Compound, Symmetry, Theory, Net magnetic moment [μB per atom]
Hf3GeO8, P2, DFT (r2SCAN), 0.00